Calculated properties

ωB97X-D3(BJ) run on gaseous (CF3)2C=CH2⁺, doublet, cation of: hexafluoroisobutene finished: C-H bond length = 1.090 Å, shortest C-C bond length = 1.397 Å, longest C-C bond length = 1.544 Å, shortest C-F bond length = 1.311 Å, longest C-F bond length = 1.333 Å
DFT (r2SCAN) run on carbon dangling bond (three silicon neighbors) with added hydrogen near the interface between SiO2 and the polar faces of 4H-SiC, 4H-SiC(000-1) C-face/SiO2, interface no. 2, 0.9 Å on the semiconductor side (remark: one site in one model; this method missed its lab check) finished: C-H bond length (charge state 0) = 1.098 Å, harmonic C-H stretch wavenumber (charge state 0) = 3018 cm-1, anharmonic C-H stretch wavenumber (charge state 0) = 2899 cm-1, harmonic C-D stretch wavenumber (charge state 0) = 2216 cm-1, anharmonic C-D stretch wavenumber (charge state 0) = 2151 cm-1
ωB97X-D3(BJ) run on gaseous CH2=NH, name: methanimine finished: C-H bond length = 1.096 Å, C-N distance = 1.263 Å, N-H bond length = 1.021 Å
ωB97X-D3(BJ) run on gaseous C2H3Cl, name: chloroethylene finished: C-H bond length = 1.083 Å, C-C distance = 1.320 Å, C-Cl bond length = 1.728 Å
ωB97X-D3(BJ) run on gaseous CH2Ph⁺, singlet, cation of: benzyl radical finished: C-H bond length = 1.094 Å, shortest C-C bond length = 1.369 Å, longest C-C bond length = 1.444 Å
ωB97X-D3(BJ) run on gaseous CH3CO, name: acetyl radical finished: C-H bond length = 1.092 Å, C-C distance = 1.512 Å, C-O bond length = 1.178 Å
ωB97X-D3(BJ) run on gaseous pyrrole⁺, doublet, cation of: pyrrole finished: C-H bond length = 1.082 Å, shortest C-C bond length = 1.367 Å, longest C-C bond length = 1.430 Å, N-C bond length = 1.356 Å, N-H bond length = 1.011 Å
ωB97X-D3(BJ) run on gaseous dioxane⁺, doublet, cation of: 1,4-dioxane finished: C-H bond length = 1.101 Å, C-C bond length = 1.602 Å, C-O bond length = 1.386 Å
ωB97X-D3(BJ) run on gaseous nBuNH2, name: butylamine finished: C-H bond length = 1.104 Å, C-C bond length = 1.531 Å, C-N bond length = 1.463 Å, N-H bond length = 1.014 Å
ωB97X-D3(BJ) run on gaseous MePO3H2⁺, doublet, cation of: methylphosphonic acid finished: C-H bond length = 1.092 Å, C-P distance = 1.753 Å, shortest P-O bond length = 1.550 Å, longest P-O bond length = 1.593 Å, O-H bond length = 0.970 Å
ωB97X-D3(BJ) run on gaseous CF3C≡CH⁻, doublet, anion of: 3,3,3-trifluoropropyne (remark: the ion is at best metastable) finished: C-H bond length = 1.095 Å, shortest C-C bond length = 1.291 Å, longest C-C bond length = 1.465 Å, C-F bond length = 1.374 Å
ωB97X-D3(BJ) run on gaseous c-C3H6⁺, doublet, cation of: cyclopropane finished: C-H bond length = 1.085 Å, shortest C-C bond length = 1.476 Å, longest C-C bond length = 1.834 Å
ωB97X-D3(BJ) run on gaseous C2F5CH=CH2, name: 3,3,4,4,4-pentafluoro-1-butene finished: C-H bond length = 1.084 Å, shortest C-C bond length = 1.322 Å, longest C-C bond length = 1.550 Å, shortest C-F bond length = 1.340 Å, longest C-F bond length = 1.355 Å
ωB97X-D3(BJ) run on gaseous Me2SO⁺, doublet, cation of: dimethyl sulfoxide finished: C-H bond length = 1.091 Å, C-S bond length = 1.777 Å, S-O distance = 1.462 Å
ωB97X-D3(BJ) run on gaseous C2H4, name: ethylene finished: C-H bond length = 1.085 Å, C-C distance = 1.324 Å
ωB97X-D3(BJ) run on gaseous tBuBr, name: tert-butyl bromide finished: C-H bond length = 1.100 Å, C-C bond length = 1.525 Å, C-Br bond length = 1.973 Å
ωB97X-D3(BJ) run on gaseous nPrCOOH, name: butyric acid finished: C-H bond length = 1.102 Å, shortest C-C bond length = 1.512 Å, longest C-C bond length = 1.528 Å, shortest C-O bond length = 1.206 Å, longest C-O bond length = 1.355 Å, O-H bond length = 0.971 Å
ωB97X-D3(BJ) run on gaseous HCNH, name: iminomethyl radical finished: C-H bond length = 1.098 Å, C-N distance = 1.228 Å, N-H bond length = 1.020 Å
ωB97X-D3(BJ) run on gaseous C2F5CH=CH2⁺, doublet, cation of: 3,3,4,4,4-pentafluoro-1-butene finished: C-H bond length = 1.090 Å, shortest C-C bond length = 1.392 Å, longest C-C bond length = 1.587 Å, shortest C-F bond length = 1.308 Å, longest C-F bond length = 1.338 Å
ωB97X-D3(BJ) run on gaseous C6H6⁺, doublet, cation of: benzene finished: C-H bond length = 1.084 Å, shortest C-C bond length = 1.362 Å, longest C-C bond length = 1.426 Å